Simulation summary

Within PBE+U, Gd5CuBi3 (space group P-62m) is found to have a length of lattice vector a of 9.442 Å and a unit cell dimension c of 6.562 Å.
Within RPBE+D3, a sheet of As2S3 (on the lattice of As2Se3) is found to have an ionisation energy of 5.66 eV.